Simulation summary

With PW91, we obtain for the (110) surface of chalcopyrite ZnSiP2 (I-42d) (9.6 Å film) an ionization potential of 5.63 eV.
Calculations on In substituting for Si (site 3 of 4) in IrPt2PdSi4 (Pm) (1 in 16) with GGA-PBEsol yield a density of states within about 0.4 eV of the Fermi energy of 0.217 states/eV per atom.